Simulation summary

Within r²SCAN, cubic GaRuFe₂ (F4̄3m, No. 216) is found to have an average QTAIM atomic volume of Fe of 11.2 Å³, an average QTAIM atomic volume of Ru of 16.7 Å³ and an average QTAIM atomic volume of Ga of 12.0 Å³.
tetragonal Co₄LaBaAs₄ (P4/mmm, No. 123) was studied in r²SCAN, where its average QTAIM atomic volume of Ba equals 26.1 Å³, its average QTAIM atomic volume of La equals 21.2 Å³, its average QTAIM atomic volume of Co equals 13.0 Å³ and its average QTAIM atomic volume of As equals 21.7 Å³.
monoclinic CoCu₂Br₅ (Cm, No. 8) was studied in r2SCAN+U+rVV10, where its average QTAIM atomic volume of Cu equals 15.0 Å³, its average QTAIM atomic volume of Co equals 13.8 Å³ and its average QTAIM atomic volume of Br equals 35.0 Å³.
monoclinic CaAsS₃ (P2₁/c, No. 14) was studied in r²SCAN, where its average QTAIM atomic volume of Ca equals 14.3 Å³, its average QTAIM atomic volume of As equals 14.8 Å³ and its average QTAIM atomic volume of S equals 29.5 Å³.
monoclinic C₁₆H₁₀N₄ (P2₁/c, No. 14) was studied in r2SCAN+rVV10, where its average QTAIM atomic volume of C equals 9.7 Å³, its average QTAIM atomic volume of H equals 6.0 Å³ and its average QTAIM atomic volume of N equals 15.7 Å³.
Within r²SCAN, rhombohedral Sn₄Pd₈Sc₃Y (R3̄m, No. 166) is found to have an average QTAIM atomic volume of Y of 14.5 Å³, an average QTAIM atomic volume of Sc of 10.5 Å³, an average QTAIM atomic volume of Pd of 20.3 Å³ and an average QTAIM atomic volume of Sn of 20.0 Å³.
tetragonal InZnMg₆ (P4/mmm, No. 123) was studied in r²SCAN, where its average QTAIM atomic volume of Mg equals 11.8 Å³, its average QTAIM atomic volume of Zn equals 44.1 Å³ and its average QTAIM atomic volume of In equals 52.9 Å³.
Within r2SCAN+rVV10, rhombohedral SnBeNa₂Cl₆ (R3, No. 146) is found to have an average QTAIM atomic volume of Na of 9.6 Å³, an average QTAIM atomic volume of Be of 2.1 Å³, an average QTAIM atomic volume of Sn of 24.7 Å³ and an average QTAIM atomic volume of Cl of 34.5 Å³.
Within r2SCAN+U+rVV10, amarantite (Fe₂O(SO₄)₂·7H₂O) is found to have an average QTAIM atomic volume of Fe of 7.6 Å³, an average QTAIM atomic volume of H of 1.7 Å³, an average QTAIM atomic volume of S of 3.5 Å³ and an average QTAIM atomic volume of O of 16.2 Å³.
orthorhombic Sn₂In₂Sr₃ (Immm, No. 71) was studied in r²SCAN, where its average QTAIM atomic volume of Sr equals 22.9 Å³, its average QTAIM atomic volume of In equals 35.9 Å³ and its average QTAIM atomic volume of Sn equals 49.3 Å³.
Within r²SCAN, tetragonal Pd₂La₃Si₂N₃ (I4/mmm, No. 139) is found to have an average QTAIM atomic volume of La of 20.7 Å³, an average QTAIM atomic volume of Pd of 18.6 Å³, an average QTAIM atomic volume of Si of 10.7 Å³ and an average QTAIM atomic volume of N of 16.9 Å³.
L12 Ni3Sn (Pm-3m) was studied in r²SCAN, where its average QTAIM atomic volume of Ni equals 11.8 Å³ and its average QTAIM atomic volume of Sn equals 14.7 Å³.
tetragonal CuTi₂Zr (P4/mmm, No. 123) was studied in r²SCAN, where its average QTAIM atomic volume of Zr equals 20.4 Å³, its average QTAIM atomic volume of Ti equals 14.4 Å³ and its average QTAIM atomic volume of Cu equals 18.9 Å³.
Within r²SCAN, monoclinic PdCo₄S₈ (C2/m, No. 12) is found to have an average QTAIM atomic volume of Co of 9.0 Å³, an average QTAIM atomic volume of Pd of 14.7 Å³ and an average QTAIM atomic volume of S of 19.5 Å³.
Cu2Sb2S5 (C2/m) was studied in r2SCAN+rVV10, where its average QTAIM atomic volume of Cu equals 12.8 Å³, its average QTAIM atomic volume of Sb equals 21.7 Å³ and its average QTAIM atomic volume of S equals 25.2 Å³.
Within r²SCAN, hcp Cd (P6₃/mmc, No. 194) is found to have an average QTAIM atomic volume of Cd of 22.1 Å³.
trigonal Au₂YBaSb₂ (P3̄m1, No. 164) was studied in r2SCAN+rVV10, where its average QTAIM atomic volume of Ba equals 28.4 Å³, its average QTAIM atomic volume of Y equals 16.0 Å³, its average QTAIM atomic volume of Au equals 28.3 Å³ and its average QTAIM atomic volume of Sb equals 31.2 Å³.
Within r²SCAN, MgVPt2 (P4/mmm) is found to have an average QTAIM atomic volume of Mg of 5.2 Å³, an average QTAIM atomic volume of V of 9.7 Å³ and an average QTAIM atomic volume of Pt of 22.5 Å³.
CaNi3Sn2 (P63/mmc) was studied in r²SCAN, where its average QTAIM atomic volume of Ca equals 14.8 Å³, its average QTAIM atomic volume of Ni equals 15.1 Å³ and its average QTAIM atomic volume of Sn equals 24.9 Å³.
Within r²SCAN, monoclinic ZnIr₆Co (C2/m, No. 12) is found to have an average QTAIM atomic volume of Co of 9.3 Å³, an average QTAIM atomic volume of Ir of 15.2 Å³ and an average QTAIM atomic volume of Zn of 9.3 Å³.
orthorhombic MnCa₂As₂ (Ibam, No. 72) was studied in r²SCAN, where its average QTAIM atomic volume of Ca equals 14.9 Å³, its average QTAIM atomic volume of Mn equals 14.0 Å³ and its average QTAIM atomic volume of As equals 38.2 Å³.
Within r2SCAN+rVV10, rhombohedral PtBa₂Se (R3̄m, No. 166) is found to have an average QTAIM atomic volume of Ba of 27.4 Å³, an average QTAIM atomic volume of Pt of 40.2 Å³ and an average QTAIM atomic volume of Se of 41.2 Å³.
monoclinic K₂Rb₃CsF₆ (C2/m, No. 12) was studied in r²SCAN, where its average QTAIM atomic volume of Cs equals 34.3 Å³, its average QTAIM atomic volume of Rb equals 26.2 Å³, its average QTAIM atomic volume of K equals 20.4 Å³ and its average QTAIM atomic volume of F equals 18.4 Å³.
Tl3Cr2SbSe6 (C2/m) was studied in r2SCAN+rVV10, where its average QTAIM atomic volume of Tl equals 28.8 Å³, its average QTAIM atomic volume of Cr equals 11.2 Å³, its average QTAIM atomic volume of Sb equals 20.8 Å³ and its average QTAIM atomic volume of Se equals 27.7 Å³.